Simulation summary

Task: estimate the r2SCAN result for Ca5(BO3)3F in Cm.
Answer: E_coh 6.31 eV atom⁻¹

In the lab, RuAl (Pm-3m) shows a bulk modulus of 208 GPa.
Q: What does optB88-vdW give for CsCl-type ruthenium aluminide?
A: The incompressibility is 205 GPa.